First-principles data

Within SevenNet-0 (machine-learned potential), monoclinic magnesium cadmium oxide (MgCd$_5$O$_6$) (space group No. 8) is found to have an energy of formation of -1.29 eV/atom.
cubic intermetallic Ag$_3$Pt (space group No. 221) was studied in SevenNet-l3i5 (machine-learned potential), where its volume equals 17.3 Å³/atom.